DFT results

Formula  Space group  Case  Theory  Result
TiNbGaC  P-6m2  -  BEEF-vdW  density of states within about 0.4 eV of the Fermi level 0.350 states/eV per atom
cubic Rh6SnSb  Fm-3m  -  r2SCAN+SOC  density of states within about 0.4 eV of the Fermi level 0.900 states/eV per atom
hcp Ru  P63/mmc  Ag substituting for Ru, 2.78% Ag  HSE06 hybrid DFT  density of states within about 0.4 eV of the Fermi level 0.602 states/eV per atom
Mg3ZrCu8  P3m1  Zn substituting for Cu (site 1 of 4), 1 in 24  DFT-LDA  density of states within about 0.4 eV of the Fermi level 0.423 states/eV per atom
rhombohedral WMo5Co7  R3m  -  SOGGA11  density of states within about 0.4 eV of the Fermi level 1.203 states/eV per atom; spin polarisation near the Fermi level -3.58 %; largest spin moment on one atom 0.710 μB
tetragonal Ti3Al (trititanium aluminide)  I4/mmm  neutral Ti vacancy (V_Ti) (site 1 of 2), 36-atom cell  r2SCAN+rVV10  density of states within about 0.4 eV of the Fermi level 1.041 states/eV per atom
tetragonal TiW2Al5  P4/mmm  neutral antisite Al on the W sublattice (Al_W) (next to 12 Al), 32-atom cell  DFT-LDA  density of states within about 0.4 eV of the Fermi level 0.547 states/eV per atom
tetragonal SrGaSi  I4_1md  Ba-on-Sr substitution (Ba_Sr), 1 in 10  r2SCAN+SOC  density of states within about 0.4 eV of the Fermi level 0.402 states/eV per atom
trigonal Cu2Al3  P-3m1  Ge-on-Cu substitution (Ge_Cu), 1 in 12  WC  density of states within about 0.4 eV of the Fermi level 0.279 states/eV per atom
Be17Hf2  R-3m  -  DFT (PBEsol)  density of states within about 0.4 eV of the Fermi level 0.158 states/eV per atom
tetragonal Ir2Rh  I4_1/amd  -  r2SCAN meta-GGA  density of states within about 0.4 eV of the Fermi level 1.028 states/eV per atom
hcp indium  P6_3/mmc  -  DFT (PBEsol)  density of states within about 0.4 eV of the Fermi level 0.460 states/eV per atom
Pd2CuAs  Fm-3m  Au substituting for Cu, 1 in 8  rVV10  density of states within about 0.4 eV of the Fermi level 0.450 states/eV per atom
tetragonal CrMnRh6  P4/mmm  -  r2SCAN meta-GGA  density of states within about 0.4 eV of the Fermi level 1.099 states/eV per atom; spin polarisation near the Fermi level 29.14 %; largest spin moment on one atom 3.746 μB
monoclinic Zr6AlC4  P2_1/m  neutral C vacancy (V_C) (site 1 of 2), 44-atom cell  r2SCAN+SOC  density of states within about 0.4 eV of the Fermi level 0.377 states/eV per atom
tetragonal BaCaZn  P4/nmm  Ag-on-Zn substitution (Ag_Zn), 1 in 8  r2SCAN meta-GGA  density of states within about 0.4 eV of the Fermi level 0.903 states/eV per atom